DFT results

| compound | case | functional | remark | result |
|---|---|---|---|---|
| F⁻-induced Si–N bond scission in Si(NH2)2F-NHSiH3 (a cluster representing silicon nitride) in water | 6 further explicit waters, etchant at 1 mol/L, associative path | ωB97M-V/C-PCM//B3LYP-D4 | this method missed its lab check | Int3 adduct free energy vs. free reactants (25 °C) -18.9 kJ/mol; ΔG‡ of TS4 measured from the separated reactants at 25 °C (step with 2 H transfers) 46.4 kJ/mol; free energy ΔG of the fourth reaction intermediate referenced to infinitely separated reactants (adduct, 25 °C) 11.4 kJ/mol; Gibbs energy of the fifth transition state relative to the separated reactants (Si-F forms and H transfer, 25 °C) 52.1 kJ/mol; Gibbs free energy at 25 °C of adduct intermediate Int5 referenced to the infinitely separated reactants 5.9 kJ/mol; Gibbs free energy of intermediate 6 (adduct) relative to the separated reactants at 25 °C 14.5 kJ/mol |
| aqueous cleavage of the Si-O bond of SiF3-OSiH3 (a cluster model of SiO2) by water (helped by NH4⁺) | 3 further explicit waters, etchant at 1 mol/L, associative path | ωB97M-V/C-PCM//B3LYP-D4 | this method missed its lab check | Int3 adduct free energy vs. free reactants (25 °C) 42.3 kJ/mol; G_rel of the 4th TS (Si–O bond-breaking step, 25 °C, separated reactants as reference) 48.3 kJ/mol; free energy of the product complex with respect to the isolated reactants at 25 °C 39.8 kJ/mol |
| aqueous cleavage of the Si-N bond of Si(NH2)2F-NHSiH3 (a cluster model of silicon nitride) by water (helped by NH4⁺) | 3 further explicit waters, etchant at 1 mol/L, associative path | LC-ωPBE-D3(BJ)/SMD//B3LYP-D4 | this method missed its lab check | Int3 adduct free energy vs. free reactants (25 °C) -22.5 kJ/mol; TS4 Gibbs energy ΔG referenced to the separate reactants at 25 °C (transfer of hydrogen) -17.2 kJ/mol; free energy ΔG of the fourth reaction intermediate referenced to infinitely separated reactants (adduct, 25 °C) -26.5 kJ/mol; Gibbs energy of the fifth transition state relative to the separated reactants (Si-O forms and H transfer, 25 °C) 3.1 kJ/mol; Gibbs free energy at 25 °C of adduct intermediate Int5 referenced to the infinitely separated reactants -42.3 kJ/mol; Gibbs energy of the sixth transition state relative to the separated reactants (2 H transfers, 25 °C) -20.6 kJ/mol |
| F⁻-mediated hydrolysis of the Si–O linkage in the SiO2 model compound Si(OSiH3)(OH)2-OSiH3 under aqueous conditions | 3 further explicit waters, etchant at 1 mol/L, associative path | ωB97M-V/SMD//B3LYP-D4 | this method missed its lab check | Int3 adduct free energy vs. free reactants (25 °C) 65.0 kJ/mol; G_rel of the 4th TS (Si–O bond-breaking step, 25 °C, separated reactants as reference) 68.7 kJ/mol; free energy of the product complex with respect to the isolated reactants at 25 °C 20.3 kJ/mol |
| Si–O bond cleavage in Si(OH)F2-OSiH3 (a cluster model of SiO2) by NH3 in aqueous solution | 3 further explicit waters, etchant at 1 mol/L, associative path | PBE0-D3(BJ)/SMD//B3LYP-D4 | this method missed its lab check | Int3 adduct free energy vs. free reactants (25 °C) 50.7 kJ/mol; G_rel of the 4th TS (Si–O bond-breaking step, 25 °C, separated reactants as reference) 50.8 kJ/mol; free energy of the product complex with respect to the isolated reactants at 25 °C 17.6 kJ/mol |
| the aqueous cleavage of the Si-N bond of Si(NH2)F2-N(SiH3)2 (a cluster model of silicon nitride) by OH⁻ | 3 further explicit waters, etchant at 1 mol/L, associative path | ωB97M-V/SMD//B3LYP-D4 | this method missed its lab check | Int3 adduct free energy vs. free reactants (25 °C) -59.9 kJ/mol; free energy ΔG of the fourth reaction intermediate referenced to infinitely separated reactants (adduct, 25 °C) -0.8 kJ/mol; free energy of TS5 (Si-N bond breaking) at 25 °C with respect to the separated reactants 2.3 kJ/mol; free energy of the product complex with respect to the isolated reactants at 25 °C -73.2 kJ/mol |
| aqueous cleavage of the Si-N bond of SiF2-NH in the ring SiF2NH(SiH2NH)2 (a cluster model of silicon nitride) by water | 3 further explicit waters, in pure water, associative path | LC-ωPBE-D3(BJ)/SMD//B3LYP-D4 | this method missed its lab check | Int3 adduct free energy vs. free reactants (25 °C) 2.1 kJ/mol; G_rel of the 4th TS (Si–N bond-breaking step, 25 °C, separated reactants as reference) 11.8 kJ/mol; free energy of the product complex with respect to the isolated reactants at 25 °C -40.1 kJ/mol |
| aqueous cleavage of the Si-N bond of Si(SiH3)(NH2)2-NHSiH3 (a cluster model of silicon-rich nitride) by water (helped by H3PO4) | 3 further explicit waters, etchant at 1 mol/L, associative path | ωB97M-V/C-PCM//B3LYP-D4 | this method missed its lab check | Int3 adduct free energy vs. free reactants (25 °C) 1.4 kJ/mol; free energy ΔG of the fourth reaction intermediate referenced to infinitely separated reactants (adduct, 25 °C) -13.1 kJ/mol; free energy of TS5 (Si-N bond breaking) at 25 °C with respect to the separated reactants -18.9 kJ/mol; free energy of the product complex with respect to the isolated reactants at 25 °C -70.8 kJ/mol |